Computed values

1. SnPtS₄ (C2/m, monoclinic): MS2 mean electron mass 0.42 m_e
2. KLaTi2O6 (Fm-3m): PW91 mean electron mass 0.59 m_e
3. La₄ZrSi₂O₁₂ (R-3, rhombohedral): r2SCAN (remark: doubtful) mean electron mass 2.65 m_e
4. BN (Fmm2, orthorhombic), ultrathin sheet, 4L: non-SCC DFTB+LJ (tight binding) mean electron mass 0.52 m_e
5. Pb4HfZrSn2O12 (Amm2): PBEsol mean electron mass 0.34 m_e
6. Y₅Sc₃In₄N₁₂ (I-4m2, tetragonal): r2SCAN+rVV10 mean electron mass 0.29 m_e
7. GaAl₄As₄Sb (R3m, rhombohedral): PBE mean electron mass 0.35 m_e
8. HfZr₂TiO₈ (I-4, tetragonal): PBEsol (remark: doubtful) mean electron mass 2.74 m_e
9. rocksalt MgSe: PBEsol mean electron mass 0.28 m_e
10. B₆N₃As₂P (P31m, trigonal): mBJ mean electron mass 0.29 m_e
11. Sn₂PtS₃Se₃ (Cm, monoclinic), ultrathin sheet, 2L: r2SCAN+rVV10 (remark: doubtful) mean electron mass 1.80 m_e
12. Ag2AlGaTe4 (I-4): LDA mean electron mass 0.06 m_e
13. WMoSSe₃ (Pmn2₁, orthorhombic), ultrathin sheet, 3L: r2SCAN+D3(BJ) mean electron mass 0.45 m_e
14. K4HgAsP (R3m): AM05 mean electron mass 0.27 m_e
15. AlCl₃ (C2/m, monoclinic), ultrathin sheet, 3L: optB88-vdW mean electron mass 1.38 m_e
16. Bi₂TeSSe (Pm, monoclinic): PBE+D3(BJ) mean electron mass 0.17 m_e